Q: What does r2SCAN meta-GGA give for Nb3CuC (Cmcm)?
A: The mean net atomic charge of Nb from Bader analysis is 1.07 e, the mean net atomic charge of Cu from Bader analysis is -1.24 e and the mean net atomic charge of C from Bader analysis is -1.96 e.

Q: What does r²SCAN+rVV10 give for monoclinic LiCeIBr4 (C2/m)?
A: The electric field gradient V_zz at I is -19.0 ×10²¹ V/m², the η_Q(I) is 0.25, the magnitude of the I quadrupole coupling constant is 316 MHz and the highest nuclear quadrupole resonance frequency of iodine is 93.6 MHz.

Task: estimate the r2SCAN meta-GGA result for rhombohedral Ag3Sc3SnSe8 (R-3m).
Answer: B_0 58 GPa

Q: What does r2SCAN meta-GGA give for Mn3CoB4 (Pm)?
A: The magnetization M is 0.84 μB per atom.